First-principles data

crystal	symmetry	theory	B$_{0}$ [GPa]
CaMn$_{2}$Ge$_{2}$	I4/mmm, No. 139	r2SCAN meta-GGA	67
Pt$_{3}$Cu$_{4}$Au	I4/mmm, No. 139	r2SCAN meta-GGA	200
LaRhAsO	P4/nmm	r2SCAN meta-GGA	97
SrYAuSe$_{3}$	Cmcm, No. 63	r2SCAN+rVV10	55
Y$_{4}$MgV$_{3}$O$_{12}$	P$\bar{1}$, No. 2	r2SCAN+U	185
Ni3Pt	Cmcm	r2SCAN meta-GGA	213
Nb6MoMn	I4/mmm	r2SCAN meta-GGA	163
CaNi$_{2}$P$_{2}$	I4/mmm, No. 139	r2SCAN meta-GGA	125
BaIr$_{8}$P$_{4}$	I4/m, No. 87	r2SCAN meta-GGA	223
Ba$_{5}$OSe$_{4}$	I4, No. 79	r2SCAN+rVV10	39
CaNiCuGa	R3m	r2SCAN meta-GGA	70
Pd6Sn2P	P-62m	r2SCAN meta-GGA	157